ordered Mg₀.₆Hg₀.₄Se (100) (space group I4̄m2), 8.5-Å-thick slab
functional: MS1
remark: doubtful: it includes the strain energy of another functional's geometry
surface energy: 0.33 J/m²

CoNi₅ (001) (space group P2/m), 12.0-Å-thick slab
functional: PBEsol
surface energy: 2.24 J/m²

PbSr₂ (010) (space group Pnma), 10.9-Å-thick slab
functional: HSE06
remark: doubtful: it includes the strain energy of another functional's geometry
surface energy: 0.60 J/m²

Ag2HgGeSeTe3 (space group Cm), (010) surface, 8.9 Å film
functional: HSE06
remark: doubtful: it includes the strain energy of another functional's geometry
surface energy: 0.25 J/m²

AuRuTa (110) (space group I4mm), 11.7-Å-thick slab
functional: HSE06
remark: doubtful: it includes the strain energy of another functional's geometry
surface energy: 2.24 J/m²

DyGe₂Mn₂ (100) (space group I4/mmm), 3.9-Å-thick slab
functional: PBEsol
surface energy: 1.80 J/m²

Pd6Ge2As (space group P-62m), (10-10) surface, 17.8 Å film
functional: rMS-RPBEl
remark: doubtful: it includes the strain energy of another functional's geometry
surface energy: 1.30 J/m²

IrY₃ (100) (space group Pnma), 10.7-Å-thick slab
functional: LDA
remark: doubtful: it includes the strain energy of another functional's geometry
surface energy: 1.57 J/m²

Ca₄FeO₅ (100) (space group I4/m), 14.7-Å-thick slab
functional: MACE-MPA-0 (machine-learned potential)
surface energy: 0.95 J/m²

AgPt₈ (0001) (space group P3̄1m), 20.4-Å-thick slab
functional: PBEsol
surface energy: 1.76 J/m²

AgK₂Se₄V (100) (space group Fddd), 4.4-Å-thick slab
functional: r²SCAN
surface energy: 0.71 J/m²

Nb₈TaTi₂ (100) (space group C2/m), 11.6-Å-thick slab
functional: r²SCAN
surface energy: 2.32 J/m²

In2Al2P3As (space group P3m1), (11-20) surface, 10.1 Å film
functional: LDA
remark: doubtful: it includes the strain energy of another functional's geometry
surface energy: 0.77 J/m²

AlY₂ (001) (space group Pnma), 18.7-Å-thick slab
functional: optB88-vdW
remark: doubtful: it includes the strain energy of another functional's geometry
surface energy: 1.40 J/m²

InSnBr3 (space group R-3), (10-10) surface, 8.9 Å film
functional: PET-OMAD-S (machine-learned potential)
surface energy: 0.11 J/m²

Nb₅V (110) (space group C2/m), 12.2-Å-thick slab
functional: r²SCAN
surface energy: 2.47 J/m²

HfIr₂Zn (110) (space group Fm3̄m), 4.4-Å-thick slab
functional: vdW-DF3-opt2
remark: doubtful: it includes the strain energy of another functional's geometry
surface energy: 2.13 J/m²

Fe₄Ga₄Y₃ (001) (space group I4̄3m), 10.9-Å-thick slab
functional: r²SCAN
remark: doubtful: it includes the strain energy of another functional's geometry
surface energy: 1.51 J/m²

GaNSr (100) (space group P4/nmm), 13.2-Å-thick slab
functional: PBEsol
surface energy: 0.98 J/m²

AgAuSn₂ (001) (space group P2₁/m), 21.1-Å-thick slab
functional: r²SCAN
surface energy: 0.46 J/m²

Co₂Ge₂Zr (100) (space group I4/mmm), 3.8-Å-thick slab
functional: HISS+SOC
remark: doubtful: it includes the strain energy of another functional's geometry
surface energy: 2.19 J/m²

C₅Ta₄W (110) (space group I4/mmm), 8.8-Å-thick slab
functional: r²SCAN+SOC
remark: doubtful: it includes the strain energy of another functional's geometry
surface energy: 1.53 J/m²

Mo₃NbTi₂ (010) (space group Amm2), 4.4-Å-thick slab
functional: LDA
remark: doubtful: it includes the strain energy of another functional's geometry
surface energy: 2.75 J/m²

CNNb₂ (110) (space group Cmc2₁), 12.4-Å-thick slab
functional: r²SCAN
surface energy: 2.63 J/m²